formula, case, functional, remark, total net spin on boron atoms [electrons], total net spin on carbon atoms [electrons], total net spin on magnesium atoms [electrons], total net spin on nitrogen atoms [electrons]
h-BN, "complex formed by substitutional magnesium on the boron site and substitutional carbon on the boron site (Mg(B)–C(B)), q=-1, S=1/2, approx. C1, expt. lattice", r²SCAN on HSE06 geometries, this charge is never the stable one, 0.45, 0.45, 0.02, 0.08